At the r²SCAN level, monoclinic Hg$_{6}$S$_{2}$SeTe$_{3}$ (Cm, no. 8) shows an E$_{form}$ of -0.18 eV/atom.
At the HSE level, trigonal Br$_{6}$InMnV (P312, no. 149) shows an E$_{form}$ of -1.21 eV/atom.
According to r²SCAN, ZrMo3C4 (I4/mmm) has an E$_{form}$ of -0.17 eV/atom.
According to LDA, PbPtO4 (I41md) has an E$_{form}$ of -0.99 eV/atom.
According to r²SCAN, Pd2Ge (I4/mmm) has an E$_{form}$ of -0.45 eV/atom.
According to MACE-MPA-0 (machine-learned potential), trigonal Mg$_{3}$Mn$_{3}$Se$_{4}$Te$_{2}$ (P3m1, no. 156) (remark: not the ground state) has an E$_{form}$ of -0.74 eV/atom.
According to PET-OMat-S (machine-learned potential), trigonal AsCsHNa (P3m1, no. 156) has an E$_{form}$ of -0.36 eV/atom.
At the r²SCAN level, tetragonal Ag$_{5}$Zr (P4/mmm, no. 123) shows an E$_{form}$ of 0.00 eV/atom.
At the r²SCAN level, rhombohedral Bi$_{2}$LaNaO$_{6}$ (R3, no. 146) shows an E$_{form}$ of -1.84 eV/atom.
According to RPA@r2SCAN, tetragonal CdTi$_{2}$ (I4/mmm, no. 139) has an E$_{form}$ of -0.08 eV/atom.
At the r²SCAN level, hexagonal Mg$_{2}$PtSn (P6$_{3}$/mmc, no. 194) shows an E$_{form}$ of -0.60 eV/atom.
At the r2SCAN+D3(BJ)-ATM+SOC level, tetragonal GaGe$_{2}$Sb (I$\bar{4}$2d, no. 122) (remark: doubtful: it includes the strain energy of another functional's geometry) shows an E$_{form}$ of 0.01 eV/atom.
According to SCAN, hexagonal BiCuSr (P6$_{3}$/mmc, no. 194) has an E$_{form}$ of -0.65 eV/atom.
According to SCAN+rVV10, hexagonal GaHf$_{4}$N$_{2}$Sn (P$\bar{6}$m2, no. 187) (remark: doubtful: it includes the strain energy of another functional's geometry) has an E$_{form}$ of -1.23 eV/atom.
At the r²SCAN level, orthorhombic CdPbSe$_{3}$Sn$_{2}$Te (Pmmm, no. 47) shows an E$_{form}$ of -0.47 eV/atom.
At the PBEsol+D3 level, orthorhombic ordered CsLi$_{2}$As$_{0.5}$Sb$_{0.5}$ (Pmm2, no. 25) shows an E$_{form}$ of -0.59 eV/atom.